Simulation summary

crystal	case	functional	remark	energy released on adsorbing a free atom from vacuum (positive if exothermic) [eV]
single Cu adatom on a WSe2 monolayer	unreacted with the surface	HSE06+D3(BJ)//r²SCAN+rVV10	the same calculation in r2SCAN+rVV10 missed its lab check	1.05
single Mo adatom on α-cristobalite SiO2(101) with 4.9 single silanols per nm²	unreacted with the surface	rev-vdW-DF2	the same calculation in r2SCAN+rVV10 missed its lab check; rests on an intact structure that is metastable against reacting with the surface	0.34
single W adatom on uncoated AlN(10-10)	unreacted with the surface	rev-vdW-DF2	the same calculation in r2SCAN+rVV10 missed its lab check	3.75
single Ir adatom on a WS2 monolayer	unreacted with the surface	r²SCAN+rVV10	this method missed its lab check	2.80
a single Nb adatom on Si(111), with one H on each top Si atom	including any reaction with the surface	rev-vdW-DF2	the same calculation in r2SCAN+rVV10 missed its lab check; it reacts with the surface, and a lower structure may well be missing; the program warned about an electronic state	3.92
a single Fe adatom on bare TiN(100)	unreacted with the surface	RPBE	the same calculation in r2SCAN+rVV10 missed its lab check	1.85
single Mo adatom on β-Si3N4(0001) with 6.0 Si-H and 6.0 NH per nm²	surface reaction allowed	HSE06+D3(BJ)//r²SCAN+rVV10	the same calculation in r2SCAN+rVV10 missed its lab check; it reacts with the surface, and a lower structure may well be missing	1.09
a single Sn adatom on bare tetragonal W2N(001), of the β-Mo2N type	unreacted with the surface	r²SCAN+rVV10	this method missed its lab check; the slab's magnetism may be an artefact; the surface is metastable, as it has a lower form	4.95
a single Pt adatom on bare α-Al2O3(0001)	unreacted with the surface	DFT (PBEsol)	the same calculation in r2SCAN+rVV10 missed its lab check; the program warned about an electronic state	2.54
single Mo adatom on Mo(110), with half a layer of O in threefold hollows (2×1)	surface reaction allowed	r²SCAN+rVV10	this method missed its lab check; it reacts with the surface, and a lower structure may well be missing	3.69
a single Rh adatom on monolayer MoTe2	unreacted with the surface	DFT (PBEsol)	the same calculation in r2SCAN+rVV10 missed its lab check	3.93
Ta/Al(111) (single adatom)	unreacted with the surface	RPBE	the same calculation in r2SCAN+rVV10 missed its lab check	4.02